First-principles data

With HISS + one-dimensional multiphonon theory with HSE06 coupling, we obtain for tin on the lanthanum site in A-type lanthanum(III) oxide (net spin 1 μB at charge -2 and 0 μB at charge -3) (remark: one charge is never the lowest (negative U); the same atoms are lower as another defect; such values missed their lab check badly, and real capture can be far faster) a direct multiphonon electron capture cross-section at 300 K, charge state -2 of 2.6e-17 cm².
With HSE06 + one-dimensional multiphonon theory, we obtain for a complex of tin at a substitutional site and nitrogen in an interstitial position in silicon (net spin 1 μB at charge 0 and 0 μB at charge -1, in a metastable form at charge 0) (remark: such values missed their lab check badly, and real capture can be far faster) a direct multiphonon electron capture cross-section at 300 K, charge state 0 of 2.8e-14 cm², a direct multiphonon electron capture cross-section at 150 K, charge state 0 of 4e-14 cm², a direct multiphonon electron capture cross-section at 450 K, charge state 0 of 2.1e-14 cm², an electron capture coefficient C_n at 300 K by direct multiphonon capture, initial charge state 0 of 5.7e-07 cm³/s and an activation energy of the electron capture cross-section near 300 K, charge state 0 of -0.02 eV.
Calculations on carbon on the nitrogen site in cubic boron nitride (net spin 0 μB at charge +1 and 1 μB at charge 0) with HSE06 + one-dimensional multiphonon theory (remark: from an extrapolated curve; near or past the s-wave limit, so it only shows fast capture; such values missed their lab check badly, and real capture can be far faster) yield a hole trapping cross-section at 300 K, direct multiphonon mechanism, trap charge 0 before capture of 2.2e-14 cm², a hole trapping cross-section at 150 K, direct multiphonon mechanism, trap charge 0 before capture of 3.1e-14 cm², a hole trapping cross-section at 450 K, direct multiphonon mechanism, trap charge 0 before capture of 1.8e-14 cm², a hole capture coefficient C_p at 300 K by direct multiphonon capture, initial charge state 0 of 2.6e-07 cm³/s and an apparent activation energy E_σ for hole capture at charge 0, from the cross-section near 300 K of -0.01 eV.
With r2SCAN + one-dimensional multiphonon theory with HSE06 coupling, we obtain for a complex of magnesium on the silicon site and the silicon vacancy in 4H-silicon carbide (on the quasi-cubic site of Si and the quasi-cubic site of Si, net spin 0 μB at charge 0 and 1 μB at charge -1, in a metastable form at charge 0) (remark: the same atoms are lower as another defect; may be a broken-symmetry spin state; from an extrapolated curve; near or past the s-wave limit, so it only shows fast capture; depends on where the coupling is taken; such values missed their lab check badly, and real capture can be far faster) a hole trapping cross-section at 300 K, direct multiphonon mechanism, trap charge -1 before capture of 1.7e-13 cm².
With DD-r2SCAN + one-dimensional multiphonon theory with HSE06 coupling, we obtain for a complex of barium on the hafnium site and fluorine on the oxygen site in baddeleyite-type hafnium dioxide (on the O site with 3 Hf neighbours at a mean 2.08 Å, net spin 1 μB at charge -2 and 0 μB at charge -3) (remark: it has rearranged away from the named sites; one charge is never the lowest (negative U); such values missed their lab check badly, and real capture can be far faster) a direct multiphonon electron capture cross-section at 300 K, charge state -2 of 1.2e-18 cm².
Calculations on hydrogen in an interstitial position in α-quartz germanium oxide (P3121) (net spin 0 μB at charge +1 and 1 μB at charge 0) with DD-r2SCAN + one-dimensional multiphonon theory with HSE06 coupling (remark: one charge is never the lowest (negative U); from an extrapolated curve; other routes probably dominate; near or past the s-wave limit, so it only shows fast capture; such values missed their lab check badly, and real capture can be far faster) yield a direct multiphonon electron capture cross-section at 300 K, charge state +1 of 1.6e-13 cm².
With DD-r2SCAN + one-dimensional multiphonon theory with HSE06 coupling, we obtain for iron on the titanium site in rutile titania (net spin 3 μB at charge +1 and 4 μB at charge 0) (remark: one charge is never the lowest (negative U); the spin is unsure; depends on the cell's size; from an extrapolated curve; other routes probably dominate; such values missed their lab check badly, and real capture can be far faster) a direct multiphonon electron capture cross-section at 300 K, charge state +1 of 7.7e-23 cm².
Calculations on a complex of cadmium on the gallium site and the gallium vacancy in gallium(III) nitride (net spin 3 μB at charge -1 and 2 μB at charge -2) with r2SCAN + one-dimensional multiphonon theory with HSE06 coupling (remark: the spin is unsure; the pair isn't bound at some charges; from an extrapolated curve; other routes probably dominate; such values missed their lab check badly, and real capture can be far faster) yield a hole trapping cross-section at 300 K, direct multiphonon mechanism, trap charge -2 before capture of 4.5e-18 cm².